Calculated properties

Fe3Ni2Pt in Cmmm by EAM (force field) => bulk modulus B 160 GPa